Calculated properties

an O vacancy near the interface of SiO2 on relaxed Si0.75Ge0.25(001), 3.1 Å into the amorphous SiO2 from interface 1, at a site bonded to 2 Si | r2SCAN (remark: one site in one model; one charge is only metastable; not converged with the cell's size; the same calculation in HSE06 missed its lab check) | ε(+2/+1) − E_VBM, Si0.75Ge0.25: -0.78 eV | ε(+2/0) − E_VBM, Si0.75Ge0.25: -1.69 eV